DFT results

## Ga2Al3P5 (C2)
HSE06 results
calculated Eg^dir: 2.824 eV